ordered Hf₀.₂₅Ti₀.₇₅O₂ (space group C2/m), +2.25% shear strain between [100] and [010] by optB88-vdW (remark: doubtful) → conduction-band effective mass 0.96 m_e